C (space group Fd-3m), Ge on C's site next to Mg on C's site, charge +1, spin 1/2, about Cs symmetry, nucleus: C with 3 C at 1.51 to 1.53 Å and 1 Ge at 1.85 Å, 4.26 Å from the atom with the most spin by HSE06 => isotropic ¹³C hyperfine coupling a 21.4 MHz, axial ¹³C hyperfine coupling b (A∥ = a + 2b) 11.0 MHz, net spin on the atom (in its Voronoi cell) 0.086 electrons, net s spin on the atom (in its PAW sphere) 0.005 electrons, net p spin on the atom (in its PAW sphere) 0.059 electrons
4H-silicon carbide (space group P6_3mc, #186), interstitial carbon complexed with titanium substituting for silicon, 4H polytype, charge +1, spin 1/2, on the quasi-cubic site of Si, about Cs symmetry, nucleus: C with 4 Si at 1.87 to 1.89 Å, 3.05 Å from the atom with the most spin, mean of 2 alike by PBEsol on HSE06 geometries (remark: this charge is never the stable one) => isotropic ¹³C hyperfine coupling a 9.63 MHz, axial ¹³C hyperfine coupling b (A∥ = a + 2b) 1.82 MHz, net spin on the atom (in its Voronoi cell) 0.017 electrons
A-type lanthanum oxide, carbon substituting for oxygen, charge 0, spin 1, on the O site with 6 La at a mean 2.73 Å, about C2h symmetry, nucleus: C with 6 La at 2.79 to 2.80 Å and 6 O at 3.13 to 3.20 Å, part of the defect and with the most spin by r²SCAN on HSE06 geometries (remark: in a test radical the isotropic part was over 25% off the all-electron value) => isotropic ¹³C hyperfine coupling a 70.6 MHz, axial ¹³C hyperfine coupling b (A∥ = a + 2b) -31.0 MHz
zinc-blende boron nitride, magnesium substituting for boron complexed with carbon substituting for boron, charge +1, spin 1/2, about Cs symmetry, nucleus: C with 4 N at 1.44 to 1.52 Å, part of the defect, 4.3 Å from the atom with the most spin by DD-PBE0 on HSE06 geometries => isotropic ¹³C hyperfine coupling a -0.36 MHz, axial ¹³C hyperfine coupling b (A∥ = a + 2b) 0.30 MHz, net spin on the atom (in its Voronoi cell) 0.001 electrons
zinc-blende indium phosphide, carbon substituting for phosphorus complexed with carbon substituting for phosphorus, charge +1, spin 1/2, about Cs symmetry, nucleus: C with 1 C at 1.26 Å and 1 In at 2.35 Å, part of the defect, 4.14 Å from the atom with the most spin by HSE06 (remark: this charge is never the stable one) => isotropic ¹³C hyperfine coupling a -4.53 MHz, axial ¹³C hyperfine coupling b (A∥ = a + 2b) 0.12 MHz, net spin on the atom (in its Voronoi cell) -0.001 electrons, net s spin on the atom (in its PAW sphere) -0.001 electrons, net p spin on the atom (in its PAW sphere) -0.001 electrons
diamond-cubic germanium (space group Fd-3m, #227), substitutional nitrogen dopant complexed with a substitutional carbon dopant, at the measured lattice, charge 0, spin 1/2, about C3v symmetry, nucleus: C with 3 Ge at 1.99 Å, part of the defect and with the most spin by HSE06 => isotropic ¹³C hyperfine coupling a 101 MHz, axial ¹³C hyperfine coupling b (A∥ = a + 2b) 56.3 MHz, net spin on the atom (in its Voronoi cell) 0.659 electrons, net s spin on the atom (in its PAW sphere) 0.025 electrons, net p spin on the atom (in its PAW sphere) 0.325 electrons